formula; symmetry; case; method; remark; result
Cu7Pd3; P-1; Zn-on-Pd substitution (next to 12 Cu), 1 in 9; HSE; doubtful: it includes the strain energy of another functional's geometry; substitution energy E_sub 0.2 eV
Sn2Si5C; Cm; (010) surface, 3.9 Å film; HSE; -; calculated direct band gap 0.967 eV
Zr5Ge3; Fmmm; Sb-on-Ge substitution (9-fold site), 1 in 12; HSE; -; D(E) averaged from about 0.4 eV below to about 0.4 eV above E_F 0.670 states/eV per atom
PbBiO2F; P21/m; Li substituting for Pb, 1 in 6; GGA-PBEsol; -; "lattice constant a 6.493 Å; cell length b 3.833 Å; unit cell dimension c 7.664 Å; average nearest-neighbor distance at the 4-coordinate dopant site 2.064 Å; change in average atomic volume -1.721 %"
Ga2AlN2P; P63mc; Hg substituting for Ga (3-fold site), 25% Hg; WC; -; D(E) averaged from about 0.4 eV below to about 0.4 eV above E_F 0.177 states/eV per atom
trilayer nickelate Ni3La4O8; -; S-on-Ni substitution (site 2 of 2), 1 in 6; HSE; doubtful: this method may have relaxed the cell to another structure than the given one; "D(E) averaged from about 0.4 eV below to about 0.4 eV above E_F 0.039 states/eV per atom; spin polarization near the Fermi level 72.27 %; total spin magnetic moment of the cell 4 μ_B; largest atomic spin magnetic moment 0.967 μ_B"
GaIn5N6; R3; P-on-N substitution (site 4 of 4), 1 in 12; GGA-PBEsol; -; substitution energy E_sub 0.7 eV
AlIn5N2As4; P3m1; neutral In vacancy defect (site 4 of 5), 36-atom cell, from the pure elements; GGA-PBEsol; -; E_form 1.5 eV
Sn4InSr; Immm; neutral Sr vacancy defect, 24-atom cell; GGA-PBEsol; -; D(E) averaged from about 0.4 eV below to about 0.4 eV above E_F 0.472 states/eV per atom
Si11C; P-4m2; neutral C vacancy defect, 48-atom cell, Si-rich; MACE-MPA-0 (machine-learned potential); doubtful; E_form 1.9 eV
CdMg2Se3; Cc; As-on-Se substitution (site 3 of 3), 16.7% As; HSE; doubtful; "calculated largest spacing between adjacent energy levels near the Fermi level 0.926 eV; total spin magnetic moment of the cell 1 μ_B; largest atomic spin magnetic moment 0.458 μ_B"
LiRbCl2; Cmcm; (100) surface, 4.1 Å film; HSE; -; EA 1.6 eV
W5NbTa2; P2/m; Hf-on-Ta substitution (next to 2 Nb, 2 Ta and 4 W), 12.5% Hf; PBEsol+DMFT; -; "largest lasting magnetic moment of any d shell in the paramagnetic regime 0.085 μ_B; largest instantaneous d-shell moment m_inst 1.710 μ_B"
HfY2P3; I4/mmm; -; r²SCAN; -; "lattice constant a 3.905 Å; unit cell dimension c 16.48 Å"
AlIrTaLi; F-43m; (110) surface, 10.8 Å film; r²SCAN; -; "average nearest-neighbor distance 2.585 Å; distance between the top and bottom atomic planes of the slab 11.17 Å; separation of the closest pair of atoms 2.486 Å"
Ba2CN2Br2; C2/m; (010) surface, 11.5 Å film; HSE; -; EA 1.3 eV
BiIrP; P21/c; (110) surface, 8.6 Å film; GGA-PBEsol; -; vacuum work function 4.2 eV
SnRbCl3; P21/m; (100) surface, 22.0 Å film; r²SCAN; -; surface energy σ 0.1 J/m²
ZnCdMgTe3; C2; -; GGA-PBEsol; -; bulk modulus B_0 42 GPa
MnHfO4; P2/c; (010) surface, 5.1 Å film; r²SCAN; not the ground state; ionisation energy 7.4 eV
AgPd2V; P4/mmm; (110) surface, 5.9 Å film; HSE; -; calculated E_g 0.0 eV
InPt6Pd2; Imm2; -; SevenNet-0 (machine-learned potential); -; E_form -0.2 eV per atom
NbZr2Te6; C2/m; 2D form, 1 layer; LDA; -; D(E) averaged from about 0.2 eV below to about 0.2 eV above E_F 0.550 states/eV per atom
PdTiSi; P-62m; Ta-on-Ti substitution, 1 in 9; AM05; -; D(E) averaged from about 0.4 eV below to about 0.4 eV above E_F 0.604 states/eV per atom
Ir4La2MgSi3; C222; Ni-on-Ir substitution (site 2 of 3), 1 in 12; HSE; doubtful: it includes the strain energy of another functional's geometry; substitution energy E_sub 1.5 eV
La5BaSb6; C2/m; -; GGA-PBEsol; without LO-TO splitting; ω_max(Γ) 147 1/cm
Al3Ru2; I4/mmm; Co-on-Al substitution (next to 6 Al and 8 Ru), 1 in 15; r²SCAN; -; "D(E) averaged from about 0.4 eV below to about 0.4 eV above E_F 0.285 states/eV per atom; spin polarization near the Fermi level -0.14 %; total spin magnetic moment of the cell 2.746 μ_B; largest atomic spin magnetic moment 2.275 μ_B"
Ga2Se5; I4/m; Sn-on-Ga substitution, 1 in 8; HSE; doubtful: it includes the strain energy of another functional's geometry; substitution energy E_sub 1.7 eV
NiBa2Ge; R3m; (11-20) surface, 4.3 Å film; WC; -; D(E) averaged from about 0.2 eV below to about 0.2 eV above E_F 1.050 states/eV per atom
GaMn2Ta; Fm-3m; Nb-on-Ta substitution, 1 in 8; vdW-DF-cx; -; "D(E) averaged from about 0.4 eV below to about 0.4 eV above E_F 0.894 states/eV per atom; spin polarization near the Fermi level -68.94 %; total spin magnetic moment of the cell 15.92 μ_B; largest atomic spin magnetic moment 1.242 μ_B"
Sn2Ni8Sb; Immm; neutral Ni vacancy defect (10-fold site), 33-atom cell; r²SCAN+rVV10; -; D(E) averaged from about 0.4 eV below to about 0.4 eV above E_F 0.755 states/eV per atom
NbVB; I4/mmm; (001) surface, 19.5 Å film; r²SCAN; -; surface energy σ 3.2 J/m²